* ordered LuTa0.5Nb0.5O4 (space group P2, No. 3): HSE06@PBE calculated E_gap 5.64 eV
* GeBiGaSe4 (space group I-4m2, No. 119), same cell size and shape as GeBiSbSe4: DFT-r2SCAN calculated E_gap 0.00 eV
* W3ReTe8 (space group P-6m2, No. 187), external pressure of 4.5 GPa: DFT-PBE calculated E_gap 0.00 eV
* Sr2TiNbO6 (space group P4/mmm, No. 123), -1.5% biaxial strain parallel to (001): DFT-PBEsol calculated E_gap 0.00 eV